Within SOGGA, InAl4AsSb4 [R3m] (+1.5% uniaxial strain along [11-20]) is found to have a strain energy of 1.269 meV/atom and a uniaxial stress σ (positive in tension) of 0.980 GPa.